| crystal | symmetry | case | functional | remark | highest-frequency Γ mode without LO–TO splitting [1/cm] |
|---|---|---|---|---|---|
| NbIrCo$_4$ | #216 | - | PET-OMat-S (machine-learned potential) | without LO-TO splitting | 358 |
| H$_4$SnNCl$_3$ | #146 | - | GAM | without LO-TO splitting | 3499 |
| SnSe2 | Fdd2 | - | MACE-MPA-0 (machine-learned potential) | without LO-TO splitting | 232 |
| AgRuGa | #47 | - | DFT-r2SCAN | without LO-TO splitting | 309 |
| LaScSbTe | #160 | - | DFT-HSE06 | without LO-TO splitting | 198 |
| ReMoB$_2$ | #38 | - | HSEsol | without LO-TO splitting | 731 |
| NbNi$_2$Si$_3$ | #115 | with the lattice vectors of VNi$_2$Si$_3$ | DFT-PBEsol | without LO-TO splitting | 420 |
| aluminum orthoniobate | #13 | - | PET-OMAD-S (machine-learned potential) | without LO-TO splitting | 820 |